Simulation summary

a Si dangling bond (backed by three Si) near the interface of HfO2 on Si(001) (0.6 Å into the Si from interface 1, the upper (001) face of Si against HfO2, total charge 0, reaction: Si-H + H2O → Si-OH + H2) was studied in HISS (remark: one path at one site in one model; an end point may not be fully relaxed; not checked against measurements), where its relative energy of the initial configuration (zero: neutral passivated defect alone + gaseous H₂O) equals -0.04 eV, its saddle-point energy measured from the neutral passivated site and a gas-phase H₂O molecule at infinite separation equals 2.05 eV and its final-state energy relative to the isolated neutral passivated site and gas-phase H₂O equals 0.21 eV.

Within HISS, a Si dangling bond backed by two O and one Si near the SiO₂/Si(111) interface (1.4 Å into the amorphous SiO2 from interface 1, total charge 0, reaction: Si-H + H2O → Si-OH + H2) (remark: one path at one site in one model; not checked against measurements) is found to have a relative energy of the initial configuration (zero: neutral passivated defect alone + gaseous H₂O) of 0.01 eV, a saddle-point energy measured from the neutral passivated site and a gas-phase H₂O molecule at infinite separation of 1.78 eV and a final-state energy relative to the isolated neutral passivated site and gas-phase H₂O of -0.52 eV.